Co4 Fe2 Mn1 Ni5 (Pmmm), under 8 GPa
functional: r2SCAN+rVV10
density of states within about 0.4 eV of the Fermi level: 0.664 states/eV per atom
spin polarisation near the Fermi level: -52.56 %
largest spin moment on one atom: 3.264 μB